Computed values

gas-phase reaction ZnMe(OEt) → ZnHMe + MeCHO by transition-state theory on PBE0-D3(BJ) (remark: not checked against measurements) -> log10 of the high-pressure-limit rate constant in s⁻¹ at 200 °C -2.2, log10 of the high-pressure-limit rate constant in s⁻¹ at 300 °C 0.6, log10 of the high-pressure-limit rate constant in s⁻¹ at 400 °C 2.6
gas-phase reaction Hf(NEtMe)(OMe)3 → HfH(OMe)3 + MeN=CHMe by transition-state theory on ωB97M-V//PBE0-D3(BJ) (remark: not checked against measurements; the saddle lies below the separated products) -> log10 of the high-pressure-limit rate constant in s⁻¹ at 300 °C -2.4, log10 of the high-pressure-limit rate constant in s⁻¹ at 400 °C 0.0
gas-phase reaction InH2(CF3) → InH + CHF3 by transition-state theory on PBE0-D3(BJ) (remark: not checked against measurements) -> log10 of the high-pressure-limit rate constant in s⁻¹ at 400 °C -2.6